DFT results

NV8 (P4_2/mnm), (100) slab, 8.6 Å thin film by HISS -> density of states within about 0.2 eV of the Fermi level 0.581 states/eV per atom
NbCu2 (P63/mmc), (10-10) surface, 8.4 Å film by HSE06 -> density of states within about 0.2 eV of the Fermi level 0.667 states/eV per atom
ordered RhAs0.5Sb0.5 (P2_1/c), (001) slab, 8.7 Å thin film by PBEsol -> density of states within about 0.2 eV of the Fermi level 0.621 states/eV per atom
AgAlZr (Cmcm), (110) slab, 9.1 Å thin film by r2SCAN -> density of states within about 0.2 eV of the Fermi level 0.717 states/eV per atom